DFT results

1. the product complex of the gas-phase ligand exchange Ni(CH2CHCH2)Cp + GeH4 → NiHCp + GeH3CH2CHCH2, singlet: ωB97X-D3(BJ) r(Ge–C) for the bond made in the reaction 1.96 Å, Mayer bond order (MBO) of the Ge–C bond created during the reaction 1.00